DFT results

Task: estimate the r2SCAN meta-GGA result for heavily doped InGaZnO₄ (R3m) in which 3.1×10²¹ titanium atoms per cm³ replace 25% of the zinc atoms (crystal with Ga and Zn in separate layers, periodic array of neutral dopants, at the undoped r2SCAN lattice, a competing form, site symmetry 3m) (remark: not checked against measurements).
Answer: energy relative to the preferred form with site symmetry m 0.13 eV, mean Ti nearest-neighbour bond length 2.026 Å, min. NN distance of Ti 1.957 Å, d_max(Ti–NN) 2.252 Å, deviation of the titanium position from the ideal site 0.11 Å and net magnetisation per impurity atom 1.12 μB

Task: estimate the r2SCAN meta-GGA result for 4H-SiC (P63mc) with O on 6.25% of the Si sites (3.0×10²¹ cm⁻³) (periodic array of neutral dopants, site beside 4 C (quasi-cubic), at the undoped r2SCAN lattice, lowest competing form, moved to the site beside 4 C (hexagonal), site symmetry m) (remark: not checked against measurements).
Answer: energy relative to the preferred form with site symmetry m 0.24 eV, mean O nearest-neighbour bond length 2.167 Å, min. NN distance of O 1.511 Å, d_max(O–NN) 2.820 Å and deviation of the oxygen position from the ideal site 0.33 Å